A neutral Ir-on-Sn antisite (4-fold site) in Sr2Ir4ZnSn3 (P-4m2) (30-atom cell, from the pure elements) was studied in r2SCAN+D3(BJ)-ATM, where its defect formation energy equals 1.44 eV.
Within PET-OMat-S (machine-learned potential), a neutral La vacancy (V_{La}) (site 3 of 3) in Ca₃La₅Se₈ (R3̄m) (32-atom cell, from the pure elements) is found to have a defect formation energy of 1.53 eV.